Computed values

| formula | symmetry | system | functional | remark | result | observed |
|---|---|---|---|---|---|---|
| SrGa2Al4 | Cmmm | - | PET-OMAD-S (machine-learned potential) | - | isotropic shear modulus μ (Hill approximation) 20.20 GPa; Hill-averaged Young's modulus 54.32 GPa; ν (Hill average) 0.345; polycrystalline longitudinal sound velocity 4.570 km/s; polycrystalline transverse sound velocity 2.225 km/s; Debye temperature from elastic constants 276.6 K | - |
| Na$_{2}$GeMoN$_{4}$ | I$\bar{4}$ | - | DFT-HSE06 | - | volume 14.2 Å³ per atom | - |
| BaPdS$_{2}$O$_{6}$ | C2/c | - | SCAN0 | - | calculated band-gap energy 4.15 eV | - |
| HgScAu$_{2}$Si$_{2}$ | P$\bar{6}$m2 | +4.5% biaxial strain in the (0001) plane, other dimensions held | PET-OMAD-S (machine-learned potential) | - | lowest zone-center optical phonon frequency (negative if imaginary) 33.20 cm^-1 | - |
| Ta3NbAsP3 | Cm | - | PET-OMat-S (machine-learned potential) | - | K$_{0}$ 195 GPa | - |
| LiSiNO | Pmmn | - | QSGW | - | calculated lowest direct bandgap 6.907 eV | - |
| Bi$_{2}$In$_{2}$S$_{5}$O | P1 | -2.25% biaxial strain in the (010) plane | DFT-r2SCAN | without LO-TO splitting | highest optical phonon frequency at Γ 477 cm^-1 | - |
| rock-salt cesium fluoride | Fm$\bar{3}$m | - | G0W0+BSE | - | refractive index at 589 nm including excitonic effects 1.590 | refractive index = 1.48 (emission peak 390 nm) |
| KMg$_{4}$Sb$_{3}$ | R$\bar{3}$m | +3% biaxial strain in the (0001) plane | DFT-r2SCAN | - | volume 31.8 Å³ per atom | - |
| Ba3Ti2O7 | Fmm2 | - | DFT-HSE06 | - | calculated band-gap energy 3.86 eV | - |
| K$_{2}$Bi$_{2}$O$_{5}$ | P1 | - | DFT-PBEsol | - | formation energy -1.27 eV/atom | - |
| BaKAuF6 | C2 | - | SevenNet-0 (machine-learned potential) | - | lowest zone-center optical phonon frequency (negative if imaginary) -36.79 cm^-1 | - |